Computed values

When an O atom (bonded to 2 Ga and 1 Zn; 3.62 Å from the defect) at interstitial H (charge +1; as a hydroxyl; nearest metals Zn at 2.4 Å, Ga at 2.5 Å, In at 2.7 Å, Zn at 2.8 Å and Ga at 3.1 Å) in amorphous multicomponent oxide with In, Ga and Zn cations in a mole ratio of 2:1:1 is calculated with r²SCAN (remark: such values missed their lab check; a learned potential made the glass), the oxygen-17 quadrupolar coupling C_Q is 4.72 MHz and the asymmetry η_Q of the quadrupole coupling tensor is 0.53.
When a vacuum-separated ZrO2 (101) slab containing 5 cation planes and constructed from the tetragonal structure (space group P42/nmc) (orientation given for a 3.6 × 3.6 × 5.2 Å bulk cell, 2×1 slab cell, adsorbate-free) is calculated with r²SCAN on r²SCAN+rVV10 geometries (remark: not checked against measurements), the γ_surf (mean of both faces) is 1.24 J m⁻², the energy with respect to the bulk monoclinic (P21/c) phase is 431.1 meV per cation, the bulk energy of the parent phase with respect to monoclinic P21/c bulk is 79.8 meV per cation and the absolute value of the vacuum-level discontinuity across the film is 0.00 eV.
We ran ωB97M-V//r²SCAN+rVV10 on HCl adsorbed on the clean, buckled-dimer Si(100)-p(2×2) surface (not dissociated, surface concentration 0.85E14 cm-2) (remark: the same calculation in r2SCAN+rVV10 missed its lab check; at best metastable, as a reacted form is lower in r2SCAN+rVV10) and found that its adsorption energy (negative if bound) is -0.43 eV.
When XeF2 on the fluorinated (001) surface of monoclinic HfO2 carrying 7.6 bridging F atoms per nm² (not dissociated, surface concentration 0.95E14 cm-2) is calculated with RPBE-D3//r²SCAN+rVV10 (remark: not checked against measurements; one of several forms of this termination; the surface is metastable, as it has a lower form; at best metastable, as a reacted form is lower in r2SCAN+rVV10), the adsorption energy (negative if bound) is -0.71 eV.
When the AlH(CH3)2Cl + RuCl3 → Ru(CH3)Cl3 + AlH(CH3)Cl reaction with all species adsorbed on Al-terminated RuAl(100) is calculated with harmonic transition-state theory on optB88-vdW//rev-vdW-DF2 (remark: the same calculation in rev-vdW-DF2 missed its lab check on barriers; the barrier may be too low, as DFT didn't follow the whole path), the log10 of the reverse rate constant in s⁻¹ at 300 °C, per site at unit coverages is 6.0.
When an H atom (neighbours Zn at 1.77 Å (which has 4 O), In at 1.84 Å (4 O); nearest O at 2.38 and 2.39 Å) at an O vacancy holding one H (charge 0; as H on metal; the missing O was bonded to 2 In and 2 Zn; nearest metals In at 2.0 Å, Zn at 2.1 Å, In at 2.2 Å, Zn at 2.3 Å and Zn at 3.0 Å) in a-InZnO (In:Zn = 1:1) is calculated with HSE06 on r²SCAN geometries (remark: not checked against measurements; a learned potential made the glass; it may ionize in a larger cell; this form is never the stable one in HSE06), the isotropic hyperfine constant A_iso of ¹H is 15.6 MHz, the principal ¹H hyperfine coupling constant of least magnitude is 14.7 MHz, the ¹H hyperfine coupling tensor principal component (intermediate in magnitude) is 15.1 MHz and the largest-magnitude eigenvalue of the ¹H hyperfine matrix is 17.1 MHz.
When an O atom (bonded to 1 In, 1 Ga and 2 Zn; 3.98 Å from the defect) at interstitial H (charge +1; as a hydroxyl; nearest metals Zn at 2.4 Å, Zn at 2.6 Å, Zn at 2.9 Å, In at 2.9 Å and In at 3.4 Å) in amorphous multicomponent oxide with In, Ga and Zn cations in a mole ratio of 1:1:2 is calculated with r²SCAN (remark: not checked against measurements; a learned potential made the glass; without the cell's charged background, about 0.2 eV higher per unit of positive charge; with the core hole its sign may differ), the initial-state ΔBE(O 1s) vs. the O mean in the defect-free film is -0.01 eV and the ΔE_B(O 1s, initial state) with respect to the same site in the defect-free cell is 0.03 eV.
We ran r²SCAN-D4/SMD//B3LYP-D4 with no outer waters on the reaction of [TiF5(OH)]²⁻ with HF in water to give [TiF6]²⁻ and H2O (remark: not checked against measurements, and ωB97M-V/SMD's mean absolute error on binding constants is 8.1 log units) and found that its common logarithm of the reaction equilibrium constant at 25 °C is 11.5.